First-principles data

Formula, Symmetry, System, Method, Result
Y2S3, Fddd, +2% biaxial strain in the (001) plane, DFT (r2SCAN), longest distance from Y to its first shell of neighbours 2.836 Å; strain normal to the (001) plane -1.092 %
Y2NiZn, P2_1/m, -1.6% uniaxial deformation along [001], DFT (r2SCAN), longest distance from Y to its first shell of neighbours 3.112 Å; mean transverse strain 0.563 %
Y4GeBiSe2, Imma, under biaxial strain of -1% in the (001) plane, DFT (r2SCAN), longest distance from Y to its first shell of neighbours 3.099 Å; strain normal to the (001) plane 0.334 %
LaY5Sc2O12, P1, -, DFT (r2SCAN), longest distance from Y to its first shell of neighbours 2.371 Å